Simulation summary

| Formula | Space group | System | Method | Result | measured |
|---|---|---|---|---|---|
| orthorhombic Cd<sub>2</sub>Zn<sub>2</sub>STe<sub>3</sub> | No. 25 | - | r2SCAN meta-GGA | lowest optical-branch frequency at the BZ center (negative for an imaginary mode) 35.49 cm^-1; lattice thermal conductivity at 300 K, averaged over x, y and z 4.676 W m⁻¹ K⁻¹; direction-averaged lattice contribution to the thermal conductivity at 300 K with every element isotopically pure 4.768 W m⁻¹ K⁻¹ | - |
| monoclinic Cu<sub>2</sub>Au<sub>2</sub>Ag | No. 15 | under biaxial strain of -0.75% in the (001) plane | r2SCAN meta-GGA | lowest optical-branch frequency at the BZ center (negative for an imaginary mode) 32.52 cm^-1 | - |
| rhombohedral Co<sub>3</sub>NiGeSi<sub>3</sub> | No. 146 | - | PET-OMat-S (machine-learned potential) | lowest optical-branch frequency at the BZ center (negative for an imaginary mode) 156.5 cm^-1 | - |
| ReVS3Se | P3m1 | - | rVV10 | lowest optical-branch frequency at the BZ center (negative for an imaginary mode) 33.34 cm^-1 | - |
| trigonal Zr<sub>2</sub>SnS<sub>3</sub>Se<sub>3</sub> | No. 156 | - | rVV10 | lowest optical-branch frequency at the BZ center (negative for an imaginary mode) 22.83 cm^-1 | - |
| Ta2Co2Ir3Rh | Fmmm | - | HSE12 | lowest optical-branch frequency at the BZ center (negative for an imaginary mode) 74.33 cm^-1 | - |
| monoclinic La<sub>2</sub>C<sub>2</sub>N<sub>4</sub>ClF | No. 6 | - | DFT (PBEsol) | lowest optical-branch frequency at the BZ center (negative for an imaginary mode) 80.77 cm^-1; mean clamped-ion dielectric constant 4.548; long-wavelength index of refraction (isotropic average) 2.132 | - |
| hexagonal GeC | No. 187 | under biaxial strain of -2% in the (0001) plane | CHGNet 0.3.0 (machine-learned potential) | lowest optical-branch frequency at the BZ center (negative for an imaginary mode) 50.51 cm^-1 | - |
| CuHg2GaTe3S | Cm | +1.2% biaxial strain in the (001) plane | r2SCAN meta-GGA | lowest optical-branch frequency at the BZ center (negative for an imaginary mode) 32.03 cm^-1 | - |
| coesite (SiO<sub>2</sub>) | - | under biaxial strain of +1.2% in the (100) plane | DFT (PBEsol) | lowest optical-branch frequency at the BZ center (negative for an imaginary mode) 75.92 cm^-1; mean clamped-ion dielectric constant 2.663; long-wavelength index of refraction (isotropic average) 1.632 | unstrained SiO2 (amorphous): electronic permittivity = 2.1; unstrained SiO2 (moganite, C2/c): refractive index = 1.52 (at 589 nm, mean index) |
| orthorhombic Sr<sub>3</sub>GeO<sub>4</sub> | No. 38 | - | DFT (PBEsol) | lowest optical-branch frequency at the BZ center (negative for an imaginary mode) -281.3 cm^-1; mean clamped-ion dielectric constant 4.809; long-wavelength index of refraction (isotropic average) 2.193 | - |
| hexagonal Te<sub>2</sub>Se | No. 186 | - | BEEF-vdW | lowest optical-branch frequency at the BZ center (negative for an imaginary mode) 16.98 cm^-1 | - |
| monoclinic TiPtSSe<sub>3</sub> | No. 6 | (100)-plane biaxial strain: +1.5%, cell clamped out of plane | rVV10 | lowest optical-branch frequency at the BZ center (negative for an imaginary mode) 80.37 cm^-1 | - |
| rhombohedral BeMg<sub>2</sub>Zn<sub>2</sub>Te<sub>5</sub> | No. 160 | under uniaxial strain of +1.2% in the [1-100] direction | r2SCAN meta-GGA | lowest optical-branch frequency at the BZ center (negative for an imaginary mode) 28.41 cm^-1; mean clamped-ion dielectric constant 6.406; long-wavelength index of refraction (isotropic average) 2.531 | - |
| orthorhombic PH<sub>2</sub>F<sub>3</sub> | No. 63 | at 1 GPa | rVV10 | lowest optical-branch frequency at the BZ center (negative for an imaginary mode) -38.30 cm^-1 | - |
| tetragonal BaMgAlSn<sub>2</sub> | No. 119 | strained +1.5% in shear between [001] and [100] | DFT (PBEsol) | lowest optical-branch frequency at the BZ center (negative for an imaginary mode) 47.20 cm^-1 | - |